DFT results

r²SCAN run on CuTaSe2 (P63mc), (10-11) surface finished: specific surface energy = 0.7 J/m2